## bare Ru(0001), trichloro(propyl)silane adsorbed, 1.01 nm² cell
rev-vdW-DF2//r2SCAN+rVV10 results
remark: this method missed its lab check on desorption
adsorption energy for molecular (undissociated) adsorption, negative if favorable: -0.83 eV

## amorphous HfO2 surface bearing 6.7 OH groups per nm², tetrakis(tert-butoxo)hafnium adsorbed on a full inhibitor layer of (dimethylamino)trimethylsilane (bound by SiMe3(NMe2) + H* → SiC3H9* + C2H7N; 2.5 per nm²), lateral cell area: 1.19 nm²
HSE06-D3(BJ)//r2SCAN+rVV10 results
remark: not checked against measurements; crowded by its periodic images; one patch of a glass that a learned potential made
adsorption energy for molecular (undissociated) adsorption, negative if favorable: -1.09 eV

## pristine W(110), trimethoxy(phenyl)silane adsorbed, lateral cell area: 1.13 nm²
r2SCAN+rVV10 results
remark: crowded by its periodic images
adsorption energy for molecular (undissociated) adsorption, negative if favorable: -4.71 eV

## methylated amorphous SiO2 with 2.8 Si-CH3/nm² and 1.4 OH/nm² (model of SiOCH), (1,3-cyclohexadiene)(p-cymene)ruthenium adsorbed on a full inhibitor layer of bis(dimethylamino)dimethylsilane (bound by SiMe2(NMe2)2 + H* → SiC4H12N* + C2H7N; 0.7 per nm²), lateral cell area: 1.45 nm²
ωB97M-V//r2SCAN+rVV10 results
remark: not checked against measurements; one patch of a glass that a learned potential made; the slab may have a lower form
adsorption energy for molecular (undissociated) adsorption, negative if favorable: -0.98 eV